Simulation summary

[LDA] MoW3Se7Te (space group P3m1, #156): harmonic mean of the directional hole effective masses = 1.449 m_e
[GGA-PBEsol] ScAlO3 (space group R32): harmonic mean of the directional hole effective masses = 2.586 m_e